Simulation summary

At the ωB97M-V//ωB97X-D3(BJ) level, the gas-phase abstraction Ru(acac)2(CO)2 + CH3 → Ru(CH3C(O)CHC(CH2)O)(acac)(CO)2 + CH4 (acac: acetylacetonate) shows an Eckart transmission coefficient for the highest-energy transition state at 100 °C of 8.1, an Eckart transmission coefficient for the highest-energy transition state at 200 °C of 3.4, an Eckart transmission coefficient for the highest-energy transition state at 300 °C of 2.3 and an Eckart transmission coefficient for the highest-energy transition state at 400 °C of 1.8.

According to PBEsol ΔSCF on r²SCAN+rVV10 geometries, an O atom (bonded to C, and to Hf of the surface; accepting an H bond from N) of intact adsorbed HCOOH on aminated monoclinic HfO2(001), with 3.8 bridging NH2 and 3.8 bridging OH per nm² (coverage 0.95 per nm²) (remark: not checked against measurements; the surface is metastable, as it has a lower form; at best metastable, as a reacted form is lower; less sure, as electrons probably drifted into a level that the hole pulls down) has an O 1s binding energy shift relative to O bonded to C in gas-phase HCOOH of -1.21 eV.